Simulation summary

compound  system  method  remark  core-level Rh 3d5/2 binding energy (from the Fermi level, calibrated to one measured line) [eV]  core-level Rh 3d5/2 binding-energy shift (relative to the substrate's own line) [eV]
bare Rh(111)  surface Rh atom (bonded to 9 Rh, and to O and C of the adsorbate; level with the adsorbate-free surface's top heavy atom) beside reacted W(CO)6 (split into C4O4W (on Rh) and 2 × CO (on Rh)), coverage 1.01 per nm²  RPBE ΔSCF on r²SCAN+rVV10 geometries  its lab check passed, but had no case like this; other products may be lower  307.08  -0.14